Computed values

Co<sub>5</sub>Rh<sub>2</sub> [C2/c] / r2SCAN / Fermi-level density of states: 0.81 per eV per atom
C16H13NO4 [P-1] / r²SCAN + spin-orbit coupling / VB spin splitting: 0.00 meV / VB spin-splitting coefficient α: 0.00 eV Å / spin-orbit-induced spin splitting in the conduction band: 0.00 meV / CB spin-splitting coefficient α: 0.00 eV Å
CaY<sub>2</sub>Au<sub>4</sub>In [R-3m] / r2SCAN / calculated band-gap energy (incl. SOC): 0.00 eV
Na<sub>2</sub>NpO<sub>2</sub>F<sub>4</sub> [C2/m] / HSE06 / calculated band gap E<sub>g</sub>: 4.11 eV
ZrIrZnAl [F-43m] / r2SCAN / electron band mass: 0.82 m_e
Ca<sub>2</sub>LaCu<sub>2</sub>Al<sub>7</sub> [R-3m] / r2SCAN / La quadrupolar coupling constant C<sub>Q</sub> (absolute value): 44.9 MHz / highest nuclear quadrupole resonance frequency of lanthanum: 9.62 MHz / principal EFG component V<sub>zz</sub> at the Cu site: -1.01 ×10²¹ V/m² / Cu-site field-gradient asymmetry parameter: 0.00 / Cu quadrupolar coupling constant C<sub>Q</sub> (absolute value): 5.38 MHz / highest nuclear quadrupole resonance frequency of copper: 2.69 MHz
Ni<sub>3</sub>Pd<sub>5</sub> [P4/mmm] / r2SCAN / minimum nickel–palladium bond distance d<sub>min</sub>: 2.58 Å
RhPdP [Pnma] / r2SCAN / reflectance at 450 nm: 48 % / reflectance at 550 nm: 46 % / reflectance at 633 nm: 52 % / reflectance at 650 nm: 52 %
C<sub>10</sub>H<sub>13</sub>NO<sub>6</sub> [P1] / r²SCAN+rVV10 / second-order elastic constant C<sub>11</sub>: 21.0 GPa / second-order elastic constant C<sub>12</sub>: 15.6 GPa / second-order elastic constant C<sub>13</sub>: 6.7 GPa / second-order elastic constant C<sub>22</sub>: 65.7 GPa / second-order elastic constant C<sub>23</sub>: 9.7 GPa / second-order elastic constant C<sub>33</sub>: 24.9 GPa
LiTlCdSe3 [Cm] / HSE06 / calculated band gap E<sub>g</sub>: 1.43 eV
Sc6In2BO [Fm-3m] / r2SCAN / ΔH<sub>f</sub>: -1.14 eV per atom
BaMgSi [P4/nmm] / r2SCAN / shear modulus G: 25.5 GPa / Young's modulus E: 62.0 GPa / Poisson's ratio ν: 0.21 / calculated density: 3.70 g/cm^3 / hydrostatic bulk modulus: 35.9 GPa / A<sub>U</sub>: 0.57; vs experiment: density = 3.76 g/cm³ (anti-PbFCl type, from cell volume, X-ray)
C<sub>4</sub>H<sub>10</sub>Hg<sub>2</sub>O<sub>6</sub>P<sub>2</sub> [P2<sub>1</sub>/c] / r²SCAN+rVV10 / compression modulus: 34 GPa
TaRh<sub>3</sub>Ga<sub>2</sub> [P4/mmm] / r2SCAN / interband contribution to ε<sub>2</sub> at 3 eV: 14 / interband contribution to ε<sub>2</sub> at 5 eV: 9.2
RbSb(SO4)2 [R32] / r2SCAN / hole effective mass in the ab plane: 10 m_e / hole effective mass along the c axis: 30 m_e
NbBr<sub>3</sub>F<sub>6</sub> [P-1] / r²SCAN+rVV10 / principal EFG component V<sub>zz</sub> at the Nb site: -3.81 ×10²¹ V/m² / Nb-site field-gradient asymmetry parameter: 0.68 / Nb quadrupolar coupling constant C<sub>Q</sub> (absolute value): 29.5 MHz / highest nuclear quadrupole resonance frequency of niobium: 4.73 MHz
SrCu<sub>2</sub> [I4<sub>1</sub>/amd] / r2SCAN / Cu 3d PDOS per atom integrated over occupied states: 9.9 / mean energy of the filled copper 3d states measured from the Fermi level: -2.96 eV
C<sub>6</sub>H<sub>12</sub>N<sub>2</sub>O<sub>2</sub>S [P-1] / r²SCAN+rVV10 / E<sub>hull</sub>: 117 meV atom⁻¹ / cohesive energy per atom: 4.37 eV per atom / calculated density: 1.54 g/cm^3
Cu<sub>2</sub>Ag<sub>3</sub>In<sub>4</sub> [C2/m] / r2SCAN / calculated band gap E<sub>g</sub>: 0.00 eV
Zr<sub>5</sub>B<sub>2</sub>Te [I4/mcm] / r2SCAN / mean Bader atomic volume of zirconium: 16.6 Å3 / mean Bader atomic volume of boron: 15.4 Å3 / mean Bader atomic volume of tellurium: 30.3 Å3
NiRh<sub>4</sub>Zn<sub>5</sub> [P4/mmm] / r2SCAN / minimum nickel–zinc bond distance d<sub>min</sub>: 2.50 Å / minimum rhodium–zinc bond distance d<sub>min</sub>: 2.56 Å
Ti<sub>5</sub>Au<sub>2</sub>C<sub>3</sub> [R-3m] / r2SCAN / Fermi-level density of states: 0.69 per eV per atom
Nb<sub>2</sub>Ni<sub>3</sub>Cu [P6<sub>3</sub>/mmc] / r2SCAN / bandwidth of hyperbolic dispersion: 0.00 eV / absorptive part ε<sub>2</sub> of the interband dielectric function averaged from 800 to 2500 nm: 68
Gd3NSe3 [Pnma] / r²SCAN shifted to the HSE06 gap / calculated absorption threshold measured from the band-gap energy: 0.40 eV / energy at which direct absorption first reaches 10 per micrometre: 2.91 eV / direct optical absorption coefficient α at λ = 589 nm: 0.33 per μm / ideal solar conversion efficiency of a 0.5 micron thick PV cell without phonon-assisted absorption: 14.7 %